Q: What does DFT-HSE06 give for an N dangling bond back-bonded to two Si with H added, near the interface of Si3N4 with the polar faces of Al0.25Ga0.75N (5.3 Å deep in a-Si3N4 beyond interface no. 1 (metal-polar Al0.25Ga0.75N(0001))) (remark: one site in one model; a lower structure may be missing; not checked against measurements)?
A: The binding energy of H relative to an interstitial H 5.7 Å into the amorphous Si3N4, EF at the Al0.25Ga0.75N midgap (positive = bound) is 1.80 eV.